DFT results

Within ωB97M-V//ωB97X-D3(BJ), the gas-phase ion-pair process e⁻ + Si(OH)₃ → Si(OH)₂⁺ + OH⁻ + e⁻ (remark: not checked against measurements) is found to have a thermodynamic threshold (T = 0 K) of 10.63 eV. Within ωB97M-V//ωB97X-D3(BJ), H⁻ formation from gaseous CF₃CH₂I by electron-induced ion-pair dissociation, leaving CF₃CHI⁺ (parent molecule: 1,1,1-trifluoro-2-iodoethane) (remark: not checked against measurements) is found to have a thermodynamic threshold (T = 0 K) of 12.39 eV. Within CCSD(T)//ωB97X-D3(BJ), dissociative electron attachment to gas-phase HfH₃(SH) forming SH⁻ and HfH₃ (remark: not checked against measurements) is found to have a thermodynamic threshold (T = 0 K) of 2.09 eV. Within PBE0-D3(BJ)//ωB97X-D3(BJ), the gas-phase ion-pair formation e⁻ + SnMeBr2 → SnBr2⁻ + CH3⁺ + e⁻ (remark: not checked against measurements) is found to have a thermodynamic threshold (T = 0 K) of 9.29 eV. Within CCSD(T)//ωB97X-D3(BJ), e + MoCl(CO)₃ → CO + MoCl(CO)₂+ + 2e (dissociative ionization, gas phase) (remark: not checked against measurements; a ground state's spin is unsure) is found to have a thermodynamic threshold (T = 0 K) of 9.77 eV. Within r2SCAN-D4//ωB97X-D3(BJ), the gas-phase dissociative electron attachment e⁻ + nBu → CH3CH2CH2CH⁻ + H (parent molecule: butyl radical) (remark: not checked against measurements) is found to have a thermodynamic threshold (T = 0 K) of 4.02 eV. dissociative electron ionisation of an isolated BCl(PH₃) molecule giving neutral B(PH₃), Cl⁺ and 2 outgoing electrons was studied in CCSD(T)//ωB97X-D3(BJ) (remark: not checked against measurements; a ground state's spin is unsure; the neutral has a lower form), where its thermodynamic threshold (T = 0 K) equals 17.73 eV. the electron-induced fragmentation of a free Mo(C₂H₄) molecule into a singly charged molybdenum cation, neutral C₂H₄ and 2 outgoing electrons was studied in B2GP-PLYP-D3(BJ)//ωB97X-D3(BJ) (remark: not checked against measurements), where its thermodynamic threshold (T = 0 K) equals 7.85 eV.